First-principles data

Task: estimate the HISS result for a (11-20) slab of rhombohedral Li₄BaAs₂ [#166] (11.1 Å thick) (remark: doubtful: it includes the strain energy of another functional's geometry).
Answer: γ_surf 0.76 J/m^2

Q: What does PBEsol give for a (110) slab of tetragonal FeAlO₄ [#109] (8.7 Å thick) (remark: not the ground state)?
A: The γ_surf is 1.00 J/m^2.